DFT results

DFT (LDA) run on Al1 Ga1 In2 O4 (No. 164) finished: V/N = 11.9 Å³/atom
rev-vdW-DF2 run on Al1 As2 B3 N6 (No. 156) finished: V/N = 10.8 Å³/atom
SevenNet-0+D3(BJ) (machine-learned potential) run on GeSiO4 (I41md) finished: V/N = 8.7 Å³/atom
MACE-MPA-0 (machine-learned potential) run on Al1 Cu1 N2 Rb1 (No. 115), +1% equibiaxial strain in (001) finished: V/N = 17.2 Å³/atom
DFT-r2SCAN run on C1 Hf1 Si1 Ti1 (No. 160), +4.5% equibiaxial strain in (0001) finished: V/N = 15.0 Å³/atom
PET-MAD-S 1.6+D3(BJ) (machine-learned potential) run on Nb1 O5 Ta1 (No. 31), +0.75% equibiaxial strain in (010) finished: V/N = 14.0 Å³/atom
rigid-ion Morse (force field) run on BST 50/50 (No. 99), +0.8% equibiaxial strain in (001) (remark: doubtful) finished: V/N = 12.5 Å³/atom
PET-OMat-S (machine-learned potential) run on Ru2 Si1 (No. 62), +2% equibiaxial strain in (100) finished: V/N = 13.5 Å³/atom